Calculations on interstitial oxygen near the interface between amorphous Al2O3 and bixbyite In2O3(001) (2.7 Å into the amorphous Al2O3 from interface 2, bonded to 1 Al + 1 In + 1 O at charge +2, bonded to 2 Al + 2 In at charge -2) with HISS (remark: one site in one model; a metastable level in HSE06; includes a wider rearrangement of the stack; the defect moves or rebonds away from this site; not converged with the cell's size; its depth differs with its charge; the same calculation in HSE06 missed its lab check) yield an ε(-1/-2) above E_V of bixbyite In2O3 of 2.88 eV.

With r2SCAN+rVV10, we obtain for Al at the coincidence interface of Cu(111) with two sheets of 2H-MoS2 (substituting for Cu 3.1 Å from the interface plane, one solute atom per 1.04 nm², matched at 19:12 surface cells, rotated by 6.6°, MoS2 strained by -0.2% and -0.2%) (remark: not checked against measurements; an idealized interface, with no sites tried inside the MoS2) an impurity segregation energy with respect to the substitutional position in bulk Cu (negative = attractive) of 0.06 eV.

Calculations on an O atom (in C4H9O; bonded to C, and to 2 Zn of the surface) of the adsorbed product of the step OH* + tBuOH → OtBu* + H2O on hydroxylated (0001) slab of wurtzite ZnO (bridging OH: 5.6 nm⁻²) (coverage 0.92 per nm²) with r2SCAN ΔSCF on r2SCAN+rVV10 geometries (remark: not checked against measurements; the slab has an unscreened polarization field; the product may have lower forms) yield a core-level O 1s binding-energy shift (relative to O bonded to H and C in gaseous tBuOH) of -4.30 eV, an initial-state part of the O 1s shift (relative to O bonded to H and C in gaseous tBuOH) of -1.54 eV and a final-state (screening) part of the O 1s shift (relative to O bonded to H and C in gaseous tBuOH) of -2.76 eV.

With RPBE//r2SCAN+rVV10, we obtain for the reaction Si* + SnCl4(g) → [1 Sn in Si's place]* + SiCl4(g) at a top Si atom (originally bonded to 4 O) on a-SiO2 carrying 1.4 free OH nm⁻² (1.45 nm² cell) (remark: not checked against measurements; another Si also takes a fifth neighbour, which the equation doesn't show; one patch of a glass that a learned potential made; the site is in a strained three-membered ring; the surface is metastable, as it has a lower form) a ΔE of the conversion reaction of 2.28 eV.

Calculations on a defect pair of a Cl-for-O substitution and a Ga-for-Zr substitution in monoclinic zirconium dioxide (charge -1, spin 1/2, on the O site with 3 Zr at a mean 2.09 Å, about C1 symmetry, nucleus: Zr with 7 O at 2.03 to 2.32 Å, 3.97 Å from the atom with the most spin) with r2SCAN on HSE06 geometries (remark: this charge is never the stable one) yield an atomic spin population (Voronoi partitioning) of 0.029 electrons.

Calculations on GeTe (space group R3m) (polar rhombohedral structure, in shear on (10-11) along [-12-10], other stresses relaxed) with DFT (PBEsol) yield a Cauchy shear stress at 1.4% shear strain of 0.67 GPa, a Cauchy shear stress at 2.4% shear strain of 1.16 GPa, a Cauchy shear stress at 3% shear strain of 1.41 GPa and a Cauchy shear stress at 3.5% shear strain of 1.59 GPa.

With hybrid DFT (HSE06), we obtain for Be on Ga's site next to a vacancy of Ga in wurtzite GaN (space group P63mc) (charge -2, spin 1, about C1 symmetry, nucleus: Ga with 4 N at 1.93 to 1.97 Å, 1.93 Å from the atom with the most spin) an e²qQ/h for ⁶⁹Ga of -11.9 MHz, an electric field gradient asymmetry parameter of 0.47, an atomic spin population (Voronoi partitioning) of -0.001 electrons, an atomic s spin population ρ_s (PAW sphere) of -0.006 electrons, a PAW-sphere p spin population of the atom of -0.011 electrons and a d-orbital spin population in the atom's PAW sphere of 0.011 electrons.

With LAK on r2SCAN geometries, we obtain for an O atom (bonded to 1 Ga and 2 Zn; 3.19 Å from the defect) at an O vacancy (charge 0; the missing O was bonded to 1 Ga and 3 Zn; nearest metals Zn at 1.6 Å, Ga at 1.6 Å, Zn at 2.4 Å, Zn at 2.4 Å and Ga at 3.2 Å) in amorphous gallium-zinc oxide (1:5 Ga:Zn) (remark: such values missed their lab check; a learned potential made the glass) a ¹⁷O QCC (C_Q) of 3.84 MHz.

Calculations on atomic Cl adsorbed on Si-terminated tetragonal WSi2(112) precovered with 14.5 F per nm² (1.24 nm² cell) with rev-vdW-DF2 (remark: the surface itself rearranges; the layer rearranges into a lower form than its reference; the layer has a lower arrangement that the search missed; may include a further rebuilding of the surface) yield a Bader charge on the adsorbate (net) of -0.64 e, a work-function difference between the surface with and without the adsorbate of -0.04 eV and a maximum harmonic vibrational wavenumber of the adsorbate of 322 cm⁻¹.

With RPBE on r2SCAN geometries, we obtain for vacancy-assisted Bi migration in hexagonal tungsten carbide (WC) (space group P-6m2, hexagonal) (on W's site, paired with a vacancy of W) (remark: not checked against measurements; activation energies built on it missed their lab check) a migration barrier within the (001) plane of 4.55 eV, an upper bound on the barrier to 3D long-range migration, E_m of 4.61 eV and a maximum saddle-point energy of the dopant-moving jumps, with the lowest dopant–vacancy pair as zero of 1.40 eV.

With DFT (r2SCAN), we obtain for the recoil ejection of GaF from the surface of rearranged form of fluorinated β-Ga2O3(010), with terminal F and bridging F (kick along the outward normal to the group GaF as a whole with ligands that it shared with its neighbours, which has 2 Ga-O, 3 Ga-F and 1 F-Ga bonds to the surface and whose Ga lies 1.57 Å below the highest atom, 1.37 nm² cell at 0 K) a pre-recoil average Bader net charge of the fluorine atoms bonded to it of -0.74 e, a pre-recoil average Bader net charge of the gallium atoms bonded to it of 2.04 e and a pre-recoil average Bader net charge of the oxygen atoms bonded to it of -1.31 e.

With rev-vdW-DF2, we obtain for Me-amd adsorbed on Al-terminated Ni2Al3(10-11) (Me-amd: N,N'-dimethylacetamidinate) a shortest interfacial N–Al bond, adsorbate N to surface Al of 1.95 Å, a maximum C–N bond distance in the adsorbate of 1.47 Å and an intramolecular C–C bond length of the adsorbed species of 1.51 Å.

With HISS, we obtain for Ge on Si's site near the interface of pseudomorphic Si0.5Ge0.5 on Si(001) (3.4 Å into the Si from interface 1, at a site bonded to 4 Si) (remark: one site in one model; shallow levels aren't counted) a stable charge state across the Si0.5Ge0.5 band gap of 0.00 e.

Calculations on the reaction SiH2Cl2* → SiHCl2* + H* on Si-terminated C54-TiSi2(111) precovered with 5.9 I per nm² (1.36 nm² cell) with r2SCAN+rVV10//rev-vdW-DF2 (remark: the same calculation in rev-vdW-DF2 missed its lab check on clean surfaces' barriers; the surface itself rearranges; the layer rearranges into a lower form than its reference; the layer has a lower arrangement that the search missed; counts from the reactant's rearranged layer; the top may be too high, as its layer is in a higher form than the reactant's) yield an activation energy from the adsorbed reactant of 1.12 eV.

Calculations on (100) cleavage with Pd replacing Mo atoms at the fracture plane in cubic molybdenum (Mo) (space group Im-3m, cubic) (2.52 Pd per nm² or 1 per 4 primitive cells of the plane, neutral cell, cut between atomic planes 1.58 Å apart, with Pd in the crystal before cleaving) with DFT (r2SCAN) (remark: r2SCAN probably overstates the clean faces' magnetism) yield a Pd Bader charge of -0.86 e, a shortest palladium-molybdenum distance of 2.774 Å and an out-of-plane expansion at the sheet of -0.01 Å.

With r2SCAN+rVV10, we obtain for the reaction O(surface) + F2(g) → 2 F(surface) + 1/2 O2(g) on F-substituted fluorinated rutile GeO2(110) (0.9 O/nm² replaced, 2 F per O, starting from 5.6 terminal and 5.6 bridge-bonded F/nm²) (1.07 nm² cell) (remark: not checked against measurements; a rebuilt layer, which a real surface needn't reach; sensitive to the slab's thickness) an average ΔE of reaction over the coverage range from zero to the present coverage of -3.10 eV.